decomposition of surface-bound CH₃F to surface-bound CH₃ and fluorine adatom on Mo(321) / rev-vdW-DF2 / C-F distance in the transition state (breaking bond): 1.67 Å / magnitude of the transition state's imaginary frequency (rigid slab): 479 cm-1 / net Bader charge on the adsorbate in the transition state: -0.32 e / zero-point correction to the forward barrier: -0.10 eV
decomposition of surface-bound CF₃C(O)O to surface-bound CF₂C(O)O and fluorine adatom on Cu(111) / rev-vdW-DF2 / C-F distance in the transition state (breaking bond): 2.14 Å / magnitude of the transition state's imaginary frequency (rigid slab): 218 cm-1 / net Bader charge on the adsorbate in the transition state: -1.12 e / zero-point correction to the forward barrier: -0.09 eV
decomposition of surface-bound CFC(O)O to surface-bound CC(O)O and fluorine adatom on Ir(111) / rev-vdW-DF2 / C-F distance in the transition state (breaking bond): 1.97 Å / magnitude of the transition state's imaginary frequency (rigid slab): 280 cm-1 / net Bader charge on the adsorbate in the transition state: -1.06 e / zero-point correction to the forward barrier: -0.05 eV
CH₃F(ads) → CH₃(ads) + F(ads) on Si-terminated tetragonal WSi₂(112) / rev-vdW-DF2 / C-F distance in the transition state (breaking bond): 1.81 Å / magnitude of the transition state's imaginary frequency (rigid slab): 418 cm-1 / net Bader charge on the adsorbate in the transition state: -0.37 e / zero-point correction to the forward barrier: -0.08 eV